gas-phase reaction MgCl(OtBu) → MgCl + OtBu
functional: PBE0-D3(BJ)
reactant Mg-O distance to the leaving group: 1.751 Å
Wiberg-Mayer bond order to the leaving group (total): 0.31
relaxed bond force constant k_relaxed for the bond that dissociates: 378 N/m
q_Bader(leaving ligand) in the reactant: -0.88 e
electronic dissociation energy to unrelaxed fragments: 385 kJ/mol